Computed values

Q: What does PBE+U give for CaMnO2 [C2/m]?
A: The largest atomic spin magnetic moment is 4.313 Bohr magnetons.

Q: What does PET-OMat-S (machine-learned potential) give for Na5Cl3Br2 [Immm]?
A: The lowest optical phonon frequency at Γ (imaginary shown as negative) is 60.36 1/cm.

Q: What does DFT (PBE) give for Fe3Co2 [I4/mmm] (+2.25% biaxial strain in the (001) plane, other dimensions held)?
A: The net spin moment is 2.34 Bohr magnetons per atom.

Q: What does PET-OMat-S (machine-learned potential) give for InAlPSb [P3m1] (biaxial ε∥ = -1%, (10-10) plane)?
A: The strain energy is 1.587 meV/atom and the average in-plane stress (tensile positive) is -0.923 GPa.